[r²SCAN+rVV10] barium aluminum sulfide (BaAl2S4) (space group Cccm), 300 K: median speed (heat carriers along the best direction) = 2.9 km/s, median lifetime (heat carriers along the best direction) = 5.1 ps
[r²SCAN] ordered AuGaSe1.5S0.5 (space group C2), 300 K: median speed (heat carriers along the best direction) = 1.3 km/s, median lifetime (heat carriers along the best direction) = 19 ps
[r²SCAN+rVV10] AlSiAsSe (space group P3m1), 600 K: median speed (heat carriers along the worst direction) = 1.3 km/s, median lifetime (heat carriers along the worst direction) = 37 ps
[r²SCAN] Mg2GaO5B (space group Pbam), 600 K: median speed (heat carriers along the best direction) = 3.9 km/s, median lifetime (heat carriers along the best direction) = 1.5 ps
[r²SCAN+rVV10] Gd2NBr3 (space group P-1), 300 K: median speed (heat carriers along the best direction) = 1.6 km/s, median lifetime (heat carriers along the best direction) = 3.4 ps
[r²SCAN+rVV10] cesium gadolinium zinc selenide (CsGdZnSe3) (space group Cmcm), 600 K: median speed (heat carriers along the worst direction) = 1.1 km/s, median lifetime (heat carriers along the worst direction) = 8.8 ps
[r²SCAN+rVV10] NbOF3 (space group Cmcm), 300 K: median speed (heat carriers along the worst direction) = 1.6 km/s, median lifetime (heat carriers along the worst direction) = 3.2 ps
[r²SCAN] KVP2S7 (space group C2), at 300 K: median speed (heat carriers along the best direction) = 1.3 km/s, median lifetime (heat carriers along the best direction) = 0.98 ps